Calculated properties

Crystal  System  Method  Remark  Energy relative to the antipolar Pbca film [meV per formula unit]
Gd-doped, O-deficient tetragonal ZrO2 (P42/nmc) with Gd on 12.5% of cation sites and compensating vacancies on 3.12% of O sites  ε_xx = ε_yy = -2% referred to the polar phase's (111) plane, this phase's own lowest-energy orientation, one SQS realization, Zr28Gd4O62  LDA  the same calculation in r2SCAN+rVV10 missed its lab check  -65.0